| Compound | System | Method | Remark | Initial-state contribution to the O 1s binding energy shift from the average over O atoms in the defect-free film [eV] | Change in the atom's initial-state O 1s binding energy on introducing the defect [eV] |
|---|---|---|---|---|---|
| amorphous In-Ga-Zn oxide (In:Ga:Zn = 1:4:1) | O atom (bonded to 1 In and 3 Ga; to 3 Ga without the defect; 3.33 Å from the defect) at an O vacancy (charge 0; the missing O was bonded to 1 In, 1 Ga and 2 Zn; nearest metals Zn at 1.7 Å, In at 1.7 Å, Zn at 1.8 Å, Ga at 2.4 Å and Ga at 3.6 Å) | r2SCAN meta-GGA | not checked against measurements; a learned potential made the glass; with the core hole its sign may differ | 0.49 | 0.32 |